First-principles data

## ordered Sn1.25Si0.75Pb in No. 156
vdW-DF3-opt2 results
density of states within about 0.4 eV of the Fermi level: 0.247 states/eV per atom

## Ba2SrRu3O9 in No. 166
DFT-PBEsol results
formation energy: -1.93 eV/atom